DFT results

## YFBr2, v(Br)^0 center in a sheet, 36 atoms/cell
BEEF-vdW results
electron affinity (EA): 3.80 eV

## BaLaNO (R3m, #160), (11-20)-oriented surface, 9.4-Å-thick slab
HSE06 hybrid DFT results
electron affinity (EA): 1.04 eV

## HfTe5, freestanding sheet
GGA-PBEsol results
electron affinity (EA): 4.41 eV

## RaWF6 (R-3m), (11-20) surface, 11.4 Å film
r²SCAN+SOC results
electron affinity (EA): 3.57 eV

## Y2AuP2O (C2/m, #12), (110)-oriented surface, 3.8-Å-thick slab
SG4 results
electron affinity (EA): 4.30 eV

## Na2ZnPH (P2_1/m, #11), (010)-oriented surface, 9.9-Å-thick slab
HSE12 results
electron affinity (EA): 1.90 eV

## BaAgBiSe3 (P2_1/m, #11), (010)-oriented surface, 6.4-Å-thick slab
GGA-PBEsol results
electron affinity (EA): 3.56 eV

## CoAsO4 (Imma, #74), (110)-oriented surface, 8.0-Å-thick slab
r2SCAN meta-GGA results
electron affinity (EA): 5.01 eV

## GaInAs2 (Pmc21), (110) surface, 10.7 Å film
LAK results
electron affinity (EA): 3.88 eV

## ordered Sr0.5Ca0.5CuP (P-3m1, #164), (11-20)-oriented surface, 8.0-Å-thick slab
GGA-PBEsol results
electron affinity (EA): 2.74 eV

## YCuS2 (P2_12_12_1, #19), (001)-oriented surface, 6.2-Å-thick slab
r2SCAN meta-GGA results
electron affinity (EA): 3.89 eV

## CaInBr3, (010) film, about 14 Å thick, with Tl for the outermost In
HSE06 hybrid DFT results
electron affinity (EA): 2.37 eV